Simulation summary

When Zn replacing Mo in delta1-molybdenum mononitride (12.5% Zn-doped) is calculated with PBEsol+SOC, the density of states within about 0.4 eV of the Fermi level is 0.443 states/eV per atom.
We ran PET-MAD-S 1.6 (machine-learned potential) on In replacing Al in AlCr4B6 in Cmmm (substitution level 1/4) and found that its substitution energy is 2.2 eV.
We ran HSE12 on the (001) surface plane of TlK2Br3 in Immm (20.9-Å-thick slab) and found that its electron affinity is 1.2 eV.
When Te replacing Bi in BiAuKRb in Ama2 (substitution level 1/8) is calculated with HSE06, the calculated widest gap near the Fermi level is 0.472 eV, the net spin moment of the cell is 1 μB and the largest spin moment on one atom is 0.090 μB.